DFT results

yttrium scandium indium nitride Y3Sc2InN6 (C2/m), +3.6% uniaxial strain along [010], other dimensions held / MACE-MPA-0+D3(BJ) (machine-learned potential) / ΔE vs. the undeformed cell: 16.26 meV atom⁻¹ / stress along the uniaxial loading direction (positive for tension): 10.01 GPa
TiZr2S2Se4 (C2/m), +0.75% biaxial strain in the (010) plane / rVV10 / ΔE vs. the undeformed cell: 0.701 meV atom⁻¹ / mean in-plane normal stress in the tension-positive convention: 0.625 GPa
TeS2 (C2), +3.6% biaxial strain in the (100) plane, other dimensions held / rev-vdW-DF2 (remark: doubtful: it relaxed to a cell whose proportions differ from the given one's by over 8%) / ΔE vs. the undeformed cell: 14.63 meV atom⁻¹ / mean in-plane normal stress in the tension-positive convention: 2.365 GPa
HgGa2S2Se2 (C2), +1.5% shear strain between [100] and [010] / GGA-PBEsol / ΔE vs. the undeformed cell: 0.492 meV atom⁻¹ / shear stress: 0.443 GPa